Calculated properties

DFT-PBEsol predicts that Ge3Sn3Si2 in Cm has a mixing energy relative to Ge<sub>3</sub>Si<sub>5</sub> and Ge<sub>3</sub>Sn<sub>5</sub> in the I-42m structure of 36.71 meV per atom.